Computed values

| crystal | space group | functional | result |
|---|---|---|---|
| trigonal Zn6S2Se3Te | P3m1, #156 | PET-OMAD-S+D3(BJ) (machine-learned potential) | elastic tensor component C44 24.50 GPa; Voigt-Reuss-Hill Poisson ratio ν_VRH 0.318; isotropic aggregate V_P 4.470 km/s; transverse elastic wave velocity in the polycrystal 2.307 km/s; Debye temperature from elastic constants 276.7 K |
| cubic HfMg2 | Fd-3m, #227 | GGA-PBEsol | electronic density of states near the Fermi level (within about 0.2 eV) 1.610 states/eV per atom |